Calculated properties

In the lab, unstrained AlN (hexagonal, P63mc) shows a band gap of 6.0 eV.
Task: estimate the HSE06 result for AlN (Fm-3m) (-1.5% uniaxial strain along [001]).
Answer: calculated band gap 5.98 eV

Q: What does PBEsol give for cubic TiNbF6 (Fm-3m) (remark: doubtful: a missing or small moment may come from starting with too little spin, or none)?
A: The largest spin moment on one atom is 0.550 μB.

Task: estimate the PET-OMat-S (machine-learned potential) result for Hf2CoPd9 (P4/mmm) (remark: without LO-TO splitting).
Answer: top optical phonon 199 cm-1

Task: estimate the MACE-MPA-0 (machine-learned potential) result for Zr2V2S7Se (Cm).
Answer: energy of formation -1.09 eV/atom